According to r²SCAN, orthorhombic ZrO₂ (space group Pca2₁) (+3% biaxial strain in the (100) plane) has a lowest optical phonon frequency at Γ (imaginary shown as negative) of 113.2 cm^-1, an ε∞ (isotropic average) of 5.087 and a mean long-wavelength refractive index of 2.256. When unstrained ZrO2 (phase not stated) is measured, the electronic permittivity is 4.8 (refractive index squared) and the refractive index is 2.19 (average index).

According to PET-OMAD-S (machine-learned potential), rhombohedral Zn₅SSe₂Te₂ (space group R3m) has a lowest optical phonon frequency at Γ (imaginary shown as negative) of 33.31 cm^-1.

At the r²SCAN level, a sheet of BiSbSe₂Te (+2% biaxial strain in its plane) shows a lowest optical phonon frequency at Γ (imaginary shown as negative) of 36.29 cm^-1.

According to PET-OMat-S+D3(BJ) (machine-learned potential), rhombohedral Ga₂TeSe (space group R3m) has a lowest optical phonon frequency at Γ (imaginary shown as negative) of 46.16 cm^-1.

At the PET-OMat-S (machine-learned potential) level, trigonal Cd₅MgS₂Se₄ (space group P3m1) shows a lowest optical phonon frequency at Γ (imaginary shown as negative) of 23.75 cm^-1.

According to GGA-PBEsol, hexagonal TiMoN₂ (space group P6₃/mmc) (at 8 GPa) has a lowest optical phonon frequency at Γ (imaginary shown as negative) of 138.6 cm^-1.

According to GGA-PBEsol, rhombohedral Sr₃Bi₂O₈ (space group R3̄m) has a lowest optical phonon frequency at Γ (imaginary shown as negative) of -125.4 cm^-1.

At the PBE+D3 level, rhombohedral Al₂NP (space group R3m) (+1% uniaxial strain along [11-20], other dimensions held) shows a lowest optical phonon frequency at Γ (imaginary shown as negative) of 154.7 cm^-1.